Simulation summary

Task: estimate the hybrid DFT (HSE06) result for GaNiRuMn (110) [F-43m] (8.3 Å thick film).
Answer: magnetic moment per atom 1.14 μB/atom

Q: What does DFT (r2SCAN) give for GaInZrSc (110) [P4mm] (6.5 Å thick film)?
A: The surface energy per unit area is 1.23 J m⁻².

Q: What does r²SCAN+D3(BJ) give for rhombohedral bismuth selenide?
A: The computed largest gap near EF is 0.663 eV and the computed E_LUMO − E_HOMO is 0.663 eV.
When it is measured, the band gap is 0.27 eV (tetradymite, 298 K).

Q: What does hybrid DFT (HSE06) give for RhKF6 (11-20) [R-3] (3.7 Å thick film)?
A: The ionisation energy is 9.33 eV.

Task: estimate the r²SCANh result for a neutral K vacancy (6-fold site) in K3NaP2O6F2 [P-3m1] (28-atom cell).
Answer: computed E_LUMO − E_HOMO 0.000 eV and maximum spin magnetic moment on a single atom 0.128 μB

Q: What does DFT (r2SCAN) give for the point defect As(S) (next to 4 Zn) in Zn2MgS3 [P31m] (1-in-18 replacement)?
A: The substitution energy E_sub is 2.75 eV.

Task: estimate the MS0 result for a 2D sheet of InSnS2Br [P2_1/m] (2-layer-thick film).
Answer: ionisation energy 6.34 eV

Task: estimate the TASK result for the (010) surface of IrSiTe [P21/c] (9.4 Å film).
Answer: ionisation energy 4.90 eV

Q: What does PBEsol+DMFT give for ZnV7 [R-3m]?
A: The largest local d moment surviving at long times in the paramagnet is 0.329 μB and the instantaneous d-shell moment (maximum over sites) is 1.940 μB.

Q: What does HSEsol give for MnNi [P2/m]?
A: The computed band-gap energy is 0.00 eV.
As measured, MnNi (L1_0, P4/mmm) has a band gap of 0 eV (a metal, no gap).

Q: What does DFT-LDA give for Al2Mo (001) [Cmcm] (7.3 Å thick film)?
A: The N(E) within ~0.2 eV of EF is 0.776 states/eV per atom.

Q: What does PET-OMAD-S (machine-learned potential) give for the neutral point defect V(Hf) in ordered ScHf0.75Zr0.25N2 [R-3m] (pure-element reservoirs, 32-atom supercell)?
A: The defect formation enthalpy ΔHf is 4.76 eV.

Task: estimate the DFT (PBEsol) result for the point defect N(O) (site 1 of 6) in Hg2CdSeO6 [P-1] (1-in-24 replacement).
Answer: cell spin magnetic moment 1 μB and maximum spin magnetic moment on a single atom 0.472 μB

Task: estimate the r²SCAN+SOC result for the (11-20) surface of La2IrAg [R-3m] (6.3 Å film).
Answer: N(E) within ~0.2 eV of EF 0.687 states/eV per atom

Task: estimate the DFT (PBEsol) result for InV5B2 [Immm].
Answer: cell volume per atom 12.6 Å3/atom

Task: estimate the HSE06+D3(BJ) result for a sheet of GeBiTe3 [P-31m] (4 layers).
Answer: computed band-gap energy 1.00 eV

Q: What does DFT (r2SCAN) give for Co7Ti2 (001) [Fmmm] (11.6 Å thick film) (remark: doubtful)?
A: The N(E) within ~0.2 eV of EF is 0.974 states/eV per atom, the spin polarization near EF is -46.87 % and the maximum spin magnetic moment on a single atom is 1.895 μB.

Task: estimate the r²SCAN+SOC result for the neutral point defect V(Mo) (site 1 of 3) in Mo3TaS7Te [P3m1] (supercell size: 36 atoms).
Answer: N(E) within ~0.4 eV of EF 0.322 states/eV per atom

Q: What does r²SCAN+D3(BJ) give for PdYBC (100) [P4/nmm] (11.1 Å thick film)?
A: The work function is 3.61 eV.

Q: What does rVV10 give for the point defect N(S) (site 3 of 5) in W3NbS5Te3 [P3m1] (1-in-15 replacement)?
A: The substitution energy E_sub is 1.74 eV.

Q: What does vdW-DF give for the point defect Si(Al) (site 4 of 6) in Al6AgNiRu2 [C2] (1-in-18 replacement) (remark: doubtful: it includes the strain energy of another functional's geometry)?
A: The substitution energy E_sub is 1.36 eV.

Q: What does DFT (PBEsol) give for LaScNi2Ga2 [P-3m1] (remark: without LO-TO splitting)?
A: The highest-frequency Γ mode without LO–TO splitting is 254 cm⁻¹.

Q: What does DFT (PBEsol) give for U2SiGeO7N [P1] (closely spaced dopants)?
A: The cell spin magnetic moment is 6 μB, the maximum spin magnetic moment on a single atom is 1.412 μB and the E(pair) − E(isolated defects) is 0.370 eV.

Task: estimate the vdW-DF3-opt1 result for Pd3Te4 [Fd-3m] (remark: doubtful: it includes the strain energy of another functional's geometry).
Answer: formation energy -0.25 eV per atom

Q: What does DFT (PBEsol) give for ordered Sn0.25Ge0.75Se0.75Te0.25 [Cm]?
A: The formation energy is -0.25 eV per atom.

Task: estimate the DFT (r2SCAN) result for a neutral Si-on-N antisite (site 1 of 2) in Hf4SiN3 [P63/mmc] (64-atom cell).
Answer: N(E) within ~0.4 eV of EF 0.325 states/eV per atom

Task: estimate the DFT (PBEsol) result for the (010) surface of Cu2SiSeTe2 [Cmc21] (10.5 Å film).
Answer: ionisation energy 4.66 eV

Task: estimate the DFT (PBEsol) result for the point defect F(C) in Sc4C3 [I-43d] (1-in-12 replacement) (remark: doubtful: the moment doesn't fit the electron count, so bands are partly filled on this k-mesh).
Answer: cell spin magnetic moment 1.243 μB and maximum spin magnetic moment on a single atom 0.082 μB

Q: What does DFT (PBEsol) give for the point defect Br(Se) (4-fold site) in β-copper(II) selenide (1-in-18 replacement)?
A: The cell parameter a is 3.837 angstrom, the b-axis length is 7.009 angstrom, the c-axis length is 17.18 angstrom, the doped-site bond distance d_avg, averaged over the 4 nearest neighbours is 2.622 angstrom and the relative change in volume per atom is 1.113 %.

Task: estimate the DFT (PBEsol) result for the neutral point defect V(Ta) in MoW6Ta [Cmmm] (supercell size: 32 atoms).
Answer: N(E) within ~0.4 eV of EF 0.492 states/eV per atom

Q: What does optB86b-vdW give for CdZn5O6 [C2/m]?
A: The computed largest gap near EF is 0.530 eV and the computed E_LUMO − E_HOMO is 0.530 eV.

Task: estimate the vdW-DF-cx result for the neutral point defect V(Al) (next to 1 As and 3 P) in ordered In0.25Al0.75P0.75As0.25 [C2] (pure-element reservoirs, 48-atom supercell) (remark: doubtful: it includes the strain energy of another functional's geometry).
Answer: defect formation enthalpy ΔHf 3.08 eV